Calculated properties

Crystal; Symmetry; System; Method; Remark; Defect formation energy [eV]
Cu2InO4; I41/a; neutral He interstitial, 28-atom cell, from the pure elements; MS-PBEl; doubtful: it includes the strain energy of another functional's geometry; 2.94
Y₂TeS; P6₃/mmc; neutral vacant sulfur site (Va(S)), 32 atoms per supercell, pure elements as reference; TM; doubtful: it includes the strain energy of another functional's geometry; 5.03
In₃GaAl₃As₇; Imm2; neutral vacant arsenic site (Va(As)) (site 6 of 7), 28 atoms per supercell, pure elements as reference; HSE06 hybrid DFT; doubtful: it includes the strain energy of another functional's geometry; 3.28
Ni4GeSi; P4mm; neutral Ni vacancy (5-fold site), 24-atom cell, from the pure elements; rSCAN; doubtful: it includes the strain energy of another functional's geometry; 0.99